Simulation summary

- β-Ga2O3 (C2/m) with substitutional Cl_O at a concentration of 3.2×10²¹ cm⁻³ (5.56% of O sites), periodic array of neutral dopants, site beside 3 Ga (1 of them tetrahedral), at the undoped r2SCAN lattice, no spin-orbit coupling: TASK on r2SCAN geometries (remark: not checked against measurements) εF − εc 1.705 eV
- Cd-doped InP (F-43m, 3.1×10²⁰ cm⁻³, 1.56% of In sites substituted), periodic doping, neutral charge state, lattice vectors held at pristine r2SCAN+rVV10 values, SOC off: LAK on r2SCAN geometries (remark: not checked against measurements) band velocity at EF normalised to the undoped value after correction for band folding by the dopant array 0.95, spectral weight of the unfolded band at the Fermi surface 90 %, fraction of the band's weight on cadmium at the Fermi surface 2.3 %, Fermi-surface band character from the original atom on the dopant site, before substitution 0.4 %
- hydrogenated amorphous silicon carbonitride (SiCN:H) with 39% H (modelled as Si36N22C28H54), one H2O molecule, at one cell's bottleneck, centred 1.24 Å from the nearest atom of the undisturbed glass, closest contact H to N 1.76 Å, at the transition state: r2SCAN+rVV10 (remark: the glass is a bond-switching model; for the intact gas, which may also react with the glass) net Bader charge on the molecule -0.05 e, longest molecular bond length 0.980 Å, Δr_max of the host atoms 1.97 Å, E_strain (glass) 0.82 eV
- aqueous [Ni(C3H4N2)(OH)(H2O)4]⁺, octahedral, triplet, ligand bound by 1 ring N, protonated at ring N; ligand, in any protonation state: imidazole: B3LYP-D4/C-PCM with 12 explicit outer waters average Ni–N(ring) bond length 2.061 Å, average Ni–OH bond length 2.047 Å, mean Ni–O(H2O) bond length 2.147 Å, hydrogen-bond number NHB (donor: solute, acceptor: outer waters) 8, number of H-bonds accepted by the solute from the outer waters 4
- β-Ga2O3 in C2/m, Al on Ga's site next to a vacancy of Ga, charge -1, spin 1, on the Ga site with 4 O at a mean 1.84 Å and the Ga site with 4 O at a mean 1.84 Å, about C2h symmetry, nucleus: Ga with 6 O at 1.92 to 2.09 Å, 1.97 Å from the atom with the most spin, mean of 4 alike: HSE06 (remark: the isotropic part lacks core polarization) smallest-magnitude principal value of the ⁶⁹Ga hyperfine tensor -42.9 MHz, gallium-69 hyperfine parameter along the principal axis of second-strongest coupling -43.3 MHz, principal value of A(⁶⁹Ga) with the greatest magnitude -43.8 MHz
- polar orthorhombic Pca2₁ ZrO2 with a proton bound to O at the 180° domain wall on (100), with the tetragonal pattern reversed and the polar layers in register, charge +1, defect at (0.25, 0.25, 0.25) of the non-polar parent's cell, 4-fold O site, one defect per 51 Å² of wall, wall moving with oxygen crossing the cation plane: r2SCAN+rVV10 (remark: not checked against measurements) activation energy for motion of an equal area of pristine domain wall 0.077 eV
- melt-quenched amorphous InGaZnO4 (quench rate 270 K/ps), Ga atom (bonded to 4 O; 3.47 Å from the defect) at an O vacancy holding one H (charge -1; as H on metal; the missing O was bonded to 1 In and 3 Zn; nearest metals In at 1.6 Å, In at 1.8 Å, Zn at 2.0 Å, Zn at 3.6 Å and In at 3.9 Å): LAK on r2SCAN geometries (remark: such values missed their lab check; a learned potential made the glass; metals trap two of the electrons, and in HSE06 such forms are almost never as stable as charge +1; includes a lasting rearrangement of the glass) C_Q(⁷¹Ga) -10.8 MHz
- gaseous Si2H5(NiPr2), name: (diisopropylamino)disilane: ωB97X-D3(BJ) r_min(C–H bond) 1.100 Å, maximum bond length d_max(C–H) 1.106 Å, C–C bond distance 1.533 Å, internuclear distance of the C–N bond 1.468 Å, internuclear distance of the Si–N bond 1.719 Å, r_min(Si–H bond) 1.487 Å